DFT results

According to transition-state theory on rev-vdW-DF2//r2SCAN+rVV10, the reaction O-H* + Zr(NMe2)4 → O-Zr(NMe2)3* + HNMe2 (Zr(NMe2)4 = tetrakis(dimethylamido)zirconium) at a full inhibitor layer of (dimethylamino)trimethylsilane (bound by SiMe3(NMe2) + H* → SiC3H9* + C2H7N; 2.8 per nm²) on a-SiO2 (4.1 OH/nm²) (1.45 nm² supercell, gas pressure 10 Pa) (remark: not checked against measurements; one patch of a glass that a learned potential made; the slab has a lower form; with estimated vibrations) has a log10 of the net rate per site in s⁻¹ at 150 °C, ignoring competing reactions of -18.7, a log10 of the net rate per site in s⁻¹ at 250 °C, ignoring competing reactions of -16.4 and a log10 of the net rate per site in s⁻¹ at 350 °C, ignoring competing reactions of -14.7.